| crystal | symmetry | functional | result |
|---|---|---|---|
| SnO:Na (N_Na = 10^16 cm⁻³, T_growth = 500 °C, anion share = 0) | - | r2SCAN | base-10 logarithm of the hole concentration per cm³ 19.35; acceptor depth 0.0606 eV; supersaturation in energy terms -0.662 eV |
| trigonal K3GaV2O8 | P-3m1 | HSE06 | computed smallest valence-to-conduction band separation at the same k-point 4.97 eV |